First-principles data

Calculations on Zr₃Sn [Pm-3m] with PBEsol+SOC yield a D(E) averaged from about 0.2 eV below to about 0.2 eV above E_F of 1.274 states/eV per atom and a mean Fermi velocity ⟨v_F⟩ of 3.044 10⁵ m/s.

With r2SCAN, we obtain for Ta₄ZnC₂P [P-6m2] a D(E) averaged from about 0.2 eV below to about 0.2 eV above E_F of 0.311 states/eV per atom.

Calculations on SnGe₅ [P3m1] with r2SCAN yield a D(E) averaged from about 0.2 eV below to about 0.2 eV above E_F of 0.032 states/eV per atom.

With HSE06, we obtain for ScZrN [P-6m2] ((11-20) in-plane biaxial strain of +0.75%) a D(E) averaged from about 0.2 eV below to about 0.2 eV above E_F of 0.224 states/eV per atom, an energy relative to the unstrained structure of 1.549 meV/atom and a half-trace of the in-plane stress tensor (compression negative) of 2.079 GPa.